Ba₃WN₄ in Pbca by r2SCAN => shear modulus 21.3 GPa, Young's modulus 55.8 GPa, Poisson ratio 0.31, density 6.24 g/cm³, hydrostatic bulk modulus 47.3 GPa, universal anisotropy index 0.65
Y₄PdAg₃ in Pmm2 by r2SCAN => shear modulus 15.6 GPa, Young's modulus 43.7 GPa, Poisson ratio 0.40, density 6.78 g/cm³, hydrostatic bulk modulus 71.4 GPa, universal anisotropy index 5.9
Nb₁₄WMn in P4/mmm by r2SCAN => shear modulus 40.4 GPa, Young's modulus 112 GPa, Poisson ratio 0.39, density 9.06 g/cm³, hydrostatic bulk modulus 168 GPa, universal anisotropy index 0.81
NbV₂Fe₃ in P4/mmm by r2SCAN => shear modulus 77.2 GPa, Young's modulus 194 GPa, Poisson ratio 0.25, density 7.54 g/cm³, hydrostatic bulk modulus 131 GPa, universal anisotropy index 0.02
La₃PdGa₃Ge₂ in P-62m by r2SCAN => shear modulus 30.8 GPa, Young's modulus 81.1 GPa, Poisson ratio 0.32, density 7.11 g/cm³, hydrostatic bulk modulus 72.1 GPa, universal anisotropy index 2.9
CuScHfS₄ in Imma by r2SCAN => shear modulus 39.3 GPa, Young's modulus 102 GPa, Poisson ratio 0.30, density 4.92 g/cm³, hydrostatic bulk modulus 85.9 GPa, universal anisotropy index 0.27
MgCrIr₄Ga₂ in P4/mmm by r2SCAN => shear modulus 123 GPa, Young's modulus 313 GPa, Poisson ratio 0.27, density 14.7 g/cm³, hydrostatic bulk modulus 230 GPa, universal anisotropy index 0.24
CuZn₂SeO₆ in C2/c by r2SCAN => shear modulus 53.1 GPa, Young's modulus 143 GPa, Poisson ratio 0.35, density 5.77 g/cm³, hydrostatic bulk modulus 157 GPa, universal anisotropy index 1.6
Hf2Nb3Ru in P63/mmc by r2SCAN => shear modulus 65.2 GPa, Young's modulus 174 GPa, Poisson ratio 0.33, density 10.8 g/cm³, hydrostatic bulk modulus 172 GPa, universal anisotropy index 0.03
CsLiMoO4 in F-43m by r2SCAN => shear modulus 13.7 GPa, Young's modulus 36.5 GPa, Poisson ratio 0.33, density 3.34 g/cm³, hydrostatic bulk modulus 36.6 GPa, universal anisotropy index 1.1
Ba5CaMg4 in P4/mmm by r2SCAN => shear modulus 10.2 GPa, Young's modulus 25.1 GPa, Poisson ratio 0.22, density 3.07 g/cm³, hydrostatic bulk modulus 15.1 GPa, universal anisotropy index 1.5
BiSc₄Te₃ in I4/mmm by r²SCAN+rVV10 => shear modulus 35.8 GPa, Young's modulus 91.6 GPa, Poisson ratio 0.28, density 6.27 g/cm³, hydrostatic bulk modulus 69.1 GPa, universal anisotropy index 2.2
La2RhCuGe4 in Amm2 by r2SCAN => shear modulus 45.1 GPa, Young's modulus 117 GPa, Poisson ratio 0.30, density 7.47 g/cm³, hydrostatic bulk modulus 96.2 GPa, universal anisotropy index 0.22
Ca₂Ni₃Sn in R-3m by r2SCAN => shear modulus 36.8 GPa, Young's modulus 96.9 GPa, Poisson ratio 0.32, density 5.90 g/cm³, hydrostatic bulk modulus 87.6 GPa, universal anisotropy index 0.60
GaCr₃VTe₈ in R3m by r²SCAN+rVV10 => shear modulus 21.3 GPa, Young's modulus 55.2 GPa, Poisson ratio 0.30, density 6.20 g/cm³, hydrostatic bulk modulus 45.0 GPa, universal anisotropy index 0.40
ordered Mg₀.₂₅Cd₀.₇₅O in Cmmm by r2SCAN => shear modulus 61.6 GPa, Young's modulus 163 GPa, Poisson ratio 0.32, density 7.24 g/cm³, hydrostatic bulk modulus 151 GPa, universal anisotropy index 0.03